DFT results

antipolar orthorhombic (Pbca) HfO2 with Sc on 6.25% of the cation sites and V on 6.25% of the cation sites, stress-free, one quasi-random Hf28Sc2V2O64 cell by HSE06 on r2SCAN+rVV10 geometries (remark: not checked against measurements) => energy of the highest filled state with respect to the polar Pca2_1 phase's, with the anions as the alignment reference -0.09 eV, conduction-band offset relative to the polar Pca21 phase (anion-aligned) -0.09 eV
uncovered Ni(111) surface, reaction AlMe3 → AlMe2* + Me* (dissociative adsorption), 0.83 nm² cell by r2SCAN+rVV10 (remark: not checked against measurements) => adsorption energy before reaction, E(adsorbed) − E(separated) -1.73 eV, energy of the product relative to the separated reactants -2.07 eV
Mo(110)–amorphous Al2O3–Mo(110) junction with O added at an areal density of 6.2 nm⁻², O atom (bonded to 4 Al at 1.79 to 2.27 Å; 3.5 Å from the defect's centre; 3.5 Å into the amorphous Al2O3 from the electrode's outer plane) at N on O's site (1.0 Å outside the electrode's outer plane) in a stack by PBEsol ΔSCF on r2SCAN geometries (remark: atoms' shifts narrowly missed their lab check; one small model of the interface; the stack has a lower, rebuilt form; includes a wider rearrangement of the stack; atoms move off their sites) => O 1s CLS vs. the same atom with the defect absent -0.23 eV, contribution of initial-state effects to the oxygen 1s XPS shift compared with the same atom without the defect -0.29 eV, core-hole screening contribution to the O 1s shift with respect to the same atom in the absence of the defect 0.06 eV
zincblende SiGe (F-43m), nearest-neighbor v_Si–P_Si pair, an ordered alloy, net spin 0 μB at charge +1 and 1 μB at charge 0 by HSE06 hybrid DFT (remark: the same atoms are lower as another defect; the spin is unsure; such barriers missed their lab check, and real ones can be far lower) => Marcus electron-capture barrier, q = +1 1.62 eV, ΔE_b for h⁺ capture (Marcus), initial charge state 0 0.01 eV
GaAs, nearest-neighbor Si_Ga–N_As pair, charge 0, spin 1/2, about Cs symmetry, nucleus: Ga with 4 As at 2.45 to 2.48 Å, 6.7 Å from the atom with the most spin, mean of 2 alike by PBEsol on HSE06 geometries (remark: this charge is never the stable one; probably depends on the cell's size; rough, as it's sensitive to the k-mesh; the isotropic part lacks core polarization) => Fermi contact term for ⁶⁹Ga 106 MHz, ⁶⁹Ga anisotropic hyperfine parameter b (A∥ = a + 2b) 1.54 MHz
[HgBr(H2O)4]⁺ dissolved in water, distorted square pyramidal, singlet by B3LYP-D4/C-PCM with no outer waters => length of the O–H bond to the most positive H atom 0.973 Å, vibrational ZPE 250.9 kJ mol⁻¹, number of atoms directly bonded to the mercury atom 5
N on O's site with added F near the interface of amorphous SiO2 on amorphous InGaZnO4, 3.0 Å into the amorphous InGaZnO4 from interface 1 by TASK (remark: one site in one model; a metastable level in HSE06; the glass itself may hold the carrier; includes a wider rearrangement of the stack; an unsure charge correction; its depth differs with its charge; the same calculation in HSE06 missed its lab check) => (+6/+5) charge transition level above the VBM of amorphous InGaZnO4 0.68 eV, (+2/+1) charge transition level above the VBM of amorphous InGaZnO4 1.76 eV
wurtzite GaN (P63mc), interstitial W, charge 0, atom: N with 4 Ga at 1.95 to 1.96 Å, 4.2 Å from the defect by r2SCAN ΔSCF (remark: such values missed their lab check; metastable, as the same atoms form a lower defect) => E_B(N 1s) − E_B(N 1s, perfect crystal) 0.15 eV, initial-state contribution to the N 1s core-level shift relative to the perfect crystal 0.21 eV, core-hole screening component of the nitrogen 1s XPS chemical shift vs. the defect-free crystal -0.06 eV
Ir_i in amorphous Y2O3, charge +3, Fermi level at mid-gap, mean over cells' lowest sites by r2SCAN meta-GGA (remark: not checked against measurements; a learned potential made the glass; the glass settled further in some cells) => E_sol vs. bulk Ir 3.06 eV, solution energy referenced to the isolated Ir atom -4.05 eV
W_Ga-substituted α-Ga2O3 (R-3c) at an W fraction of 1.56% on the Ga site, 6.5×10²⁰ cm⁻³, periodic array of neutral dopants, at the undoped r2SCAN lattice, no spin-orbit coupling by r2SCAN meta-GGA (remark: not checked against measurements) => calculated center of gravity of the majority-spin in-gap impurity band relative to the valence-band maximum 3.45 eV, calculated lower edge of the majority-spin in-gap impurity band relative to the VBM 3.45 eV, calculated energy above E_v of the top of the majority-spin impurity band in the band gap 3.45 eV, electron filling of the in-gap majority-spin dopant band 100 %, W contribution to the majority-spin impurity band in the band gap 78 %, degree of localisation of the majority-spin in-gap impurity band on the atoms neighbouring W 12 %
bulk ZnTe (F-43m) in which 1.56% of the zinc sites are occupied by lithium (impurity density 2.8×10²⁰ cm⁻³), periodic array of neutral dopants, at the undoped r2SCAN+rVV10 lattice, no spin-orbit coupling by r2SCAN meta-GGA (remark: the same calculation in HSE06 missed its lab check) => Burstein–Moss shift of the undoped host at the same hole concentration in the rigid-band approximation 0.198 eV, optical mass m_opt of the pristine host in the rigid-band approximation (RBA) at equivalent hole doping 0.509 m_0, unscreened plasma energy of the undoped host in the rigid-band approximation at the same hole concentration 0.868 eV
V_N–H pair near the Si3N4/GaN heterointerface on the polar faces, 1.4 Å into the amorphous Si3N4 from interface 2, the N face, (000-1), of GaN against Si3N4 by HISS (remark: one site in one model; not checked against measurements) => E_b(H) at constant q = 0 (vs. free H atom, E_b > 0 means bound) 3.76 eV, E_b vs. free H atom (E_F = E_c of GaN, > 0 if bound) 2.28 eV
pristine AlN(10-10), C atom (in C5H2F5O2; bonded to H and 2 C, and to N of the surface) of reacted hexafluoroacetylacetone (enol) (split into C5H2F5O2 (on Al and N) and F (on Al)), coverage 1.08 per nm² by HSE06 ΔSCF on r2SCAN+rVV10 geometries (remark: not checked against measurements; other products may be lower) => C 1s core-level shift (CLS) referenced to C bonded to H and 2 C atoms in gas-phase hexafluoroacetylacetone (Hhfac) -0.13 eV
a-GeO2, one N2 molecule, at one cell's bottleneck, in a ring of 8 Ge and 8 O atoms, centred 1.38 Å from the nearest atom of the undisturbed glass, closest contact N to O 2.63 Å by r2SCAN+rVV10 (remark: not checked against measurements; a learned potential made the glass; bonds of the glass change) => permeation energy barrier ΔE_perm (top of the easiest pathway through the glass, with the free gas as zero) 1.29 eV, diffusion barrier (highest point on the lowest-barrier path through the glass, relative to the lowest-energy site) 1.65 eV, zero-point energy (ZPE) correction to the energy barrier for permeation 0.05 eV
orthorhombic PbZrO3 (Pbam), Ru_Zr by r2SCAN meta-GGA (remark: this charge state isn't settled) => Q_Bader(Ru), q = -4 0.62 e
SiOCN glass (H atomic fraction 11%, model stoichiometry Si40O40N18C10H14), reaction Si-O + HBr → Si-Br + H-O of one molecule with one Si-O bond, mean over 3 typical bonds by r2SCAN+rVV10 (remark: barely checked against measurements; the glass is a bond-switching model; probably about 0.2 eV too low, to judge by coupled cluster on molecules; many such bonds gave no path; at some sites the attacked bond doesn't fully break; at some sites the search may have missed a lower form; at some sites a higher saddle may lie on the way) => relative TS energy ΔE_TS (w.r.t. the gas-phase reactant and guest-free glass) 2.11 eV, activation energy relative to the molecule's lowest-energy state next to the bond 2.14 eV
amorphous gallium zinc oxide with an atomic Ga:Zn ratio of 5:1, O atom (bonded to 3 Ga and 1 Zn at 1.84 to 2.14 Å), defect-free, quenched sample 7 by HSE06 on r2SCAN geometries (remark: such values missed their lab check; a learned potential made the glass) => nuclear quadrupole coupling constant C_Q of ¹⁷O 3.05 MHz
hydroxylated wurtzite ZnO(0001), with 5.6 bridging OH per nm², reaction OH* + phenol → OPh* + H2O (surface group's replacement), 1.08 nm² cell by rev-vdW-DF2//r2SCAN+rVV10 (remark: not checked against measurements; the polar slab has an unscreened field) => adsorption energy before reaction, E(adsorbed) − E(separated) -0.88 eV, energy of reaction from isolated reactants to isolated products, at the best site identified -0.45 eV
amorphous In2O3, O atom (bonded to 4 In; 2.66 Å from the defect) at an O vacancy holding one H (charge -1; as H on metal; the missing O was bonded to 3 In; nearest metals In at 1.7 Å, In at 1.9 Å, In at 2.2 Å, In at 3.3 Å and In at 3.7 Å) by HSE06 on r2SCAN geometries (remark: such values missed their lab check; a learned potential made the glass; the structure isn't a minimum in HSE06; it may ionize in a larger cell; metals trap two of the electrons, and in HSE06 such forms are almost never as stable as charge +1) => nuclear quadrupole coupling constant C_Q of ¹⁷O 1.78 MHz
amorphous gallium zinc oxide with an atomic Ga:Zn ratio of 1:1, O atom (of a hydroxyl; neighbours Zn at 1.91 Å (which has 4 O), Zn at 1.99 Å (4 O), Ga at 2.35 Å (5 O); H at 0.993 Å; 0.99 Å from the defect) at interstitial H (charge +1; as a hydroxyl; nearest metals Zn at 2.2 Å, Zn at 2.5 Å, Ga at 2.7 Å, Zn at 2.7 Å and Ga at 2.8 Å) by LAK ΔSCF on r2SCAN geometries (remark: a learned potential made the glass; includes a lasting rearrangement of the glass; without the cell's charged background, about 0.2 eV higher per unit of positive charge) => ΔE_B(O 1s) with respect to the pristine-film O average 1.13 eV
cubic HfN (Fm-3m), unsupported nanowire of diameter 1.05 nm with its axis along [110], made, 24 atoms per repeat, as Hf12N12, in a competing nonmagnetic state by PBEsol on rescaled r2SCAN geometries (remark: not checked against measurements; another spin state competes) => G_ball/A (300 K, transport along the wire) 0.654 ×10¹⁵ S/m²
a-HfO2 (6.7 F/nm²), Cl atom (bonded to Si; one of 3 alike) of intact adsorbed SiCl4, coverage 0.84 per nm² by PBEsol ΔSCF on r2SCAN+rVV10 geometries (remark: its lab check passed, but had no case like this; one small patch, and a learned potential made the glass; the surface is metastable, as it has a lower form; at best metastable, as a reacted form is lower) => binding energy E_b of the chlorine 2p3/2 level with respect to the vacuum level of the surface without adsorbates (calibrated to one measured line) 206.55 eV
N at the Σ5 (001) twist grain boundary in fcc Rh, interstitial, 2.77 solute atoms per nm² by r2SCAN meta-GGA => Bader charge q_B of the N impurity -0.79 e, extra boundary-normal displacement of the grains compared with the clean boundary (positive = expansion) 0.14 Å
Be-doped tetragonal (P42/nmc) HfO2 with Be on 3.12% of cation sites and compensating vacancies on 1.56% of O sites, clamped to the polar phase's (111) plane at -2% biaxial strain, in its own lowest orientation, one quasi-random Hf31BeO63 cell by HSE06 on r2SCAN+rVV10 geometries (remark: not checked against measurements; the tetragonal cell is distorted, and is tetragonal only on average) => calculated band-gap energy (counting any defect levels) 5.94 eV